Simulation summary

formula	case	theory	remark	theoretical zone-center band gap of the bare supercell before adding the molecule [eV]	theoretical zone-center band gap of the supercell with the intact molecule next to the reaction site [eV]
GeSe2 (amorphous)	reaction Ge-Se + HCl → Ge-Cl + H-Se of one molecule with one Ge-Se bond, for one 2.44 Å Ge–Se bond chosen for its low-energy transition state, attacked Ge coordinated by 2 Se, leaving Se by 2 Ge, Ge–Se–Ge angle 94°	PBE0-D3(BJ) on r²SCAN+rVV10 geometries	a learned potential made the glass	2.39	2.40